amorphous 84.7ZnO·5.8In2O3·9.5SiO2 by r²SCAN (remark: a learned potential made the glass) -> static dielectric constant 11.9
amorphous Si0.89Zr0.11O1.455N0.364 by r²SCAN (remark: a learned potential made the glass) -> static dielectric constant 6.22
amorphous 72.9HfO2·10.5Al2O3·16.6ZrO2 by r²SCAN (remark: a learned potential made the glass) -> static dielectric constant 17.6
amorphous 70.1SiO2·19.5Li2O·10.4Al2O3 by r²SCAN (remark: a learned potential made the glass) -> static dielectric constant 5.28
amorphous Ti54Ta40Ba6 oxide by r²SCAN (remark: a learned potential made the glass) -> static dielectric constant 25.7
amorphous Si0.53B0.47O1.513N0.168 by r²SCAN (remark: a learned potential made the glass) -> static dielectric constant 3.92
amorphous Si17B37N31H15 (at.%, density 2.636 g/cm³) by r²SCAN (remark: a learned potential made the glass) -> static dielectric constant 12.9
amorphous 75.8SiO2·24.2Al2O3 by r²SCAN (remark: a learned potential made the glass) -> static dielectric constant 5.02
amorphous B59Al35Y6 oxynitride with 30% N by r²SCAN (remark: a learned potential made the glass) -> static dielectric constant 6.92
amorphous 71ZnO·21.5WO3·7.5Ga2O3 by r²SCAN (remark: a learned potential made the glass) -> static dielectric constant 13.2
amorphous Si0.72Al0.22Zr0.06O0.436N0.97 by r²SCAN (remark: a learned potential made the glass) -> static dielectric constant 9.16
amorphous Si88K12 oxide by r²SCAN (remark: a learned potential made the glass) -> static dielectric constant 4.53
amorphous Si21Ge12Te38Se29 by r²SCAN (remark: a learned potential made the glass) -> static dielectric constant 11.4
amorphous Ge37As6Te20Se37 by r²SCAN (remark: a learned potential made the glass) -> static dielectric constant 16.8
amorphous Zn68W20Hf12 oxide by r²SCAN (remark: a learned potential made the glass) -> static dielectric constant 14.2
amorphous 66.7SiO2·17.3B2O3·16P2O5 by r²SCAN (remark: a learned potential made the glass) -> static dielectric constant 4.07
amorphous 55.7B2O3·33Al2O3·11.3ZnO by r²SCAN (remark: a learned potential made the glass) -> static dielectric constant 5.84
amorphous 50ZrO2·40PbO·10TiO2 by r²SCAN (remark: a learned potential made the glass) -> static dielectric constant 25.4
amorphous 97.4SiO2·2.6P2O5 by r²SCAN (remark: a learned potential made the glass) -> static dielectric constant 3.82
amorphous As41Se59 by r²SCAN (remark: a learned potential made the glass) -> static dielectric constant 11.9
amorphous B60H40 (at.%, density 1.435 g/cm³) by r²SCAN (remark: a learned potential made the glass) -> static dielectric constant 5.61
amorphous Si60N40 (at.%, density 2.467 g/cm³) by r²SCAN (remark: a learned potential made the glass) -> static dielectric constant 11.6
amorphous Sb35As5Se60 by r²SCAN (remark: a learned potential made the glass) -> static dielectric constant 22.9
amorphous Si0.53Al0.19Ba0.18Ca0.1O1.222N0.268 by r²SCAN (remark: a learned potential made the glass) -> static dielectric constant 8.79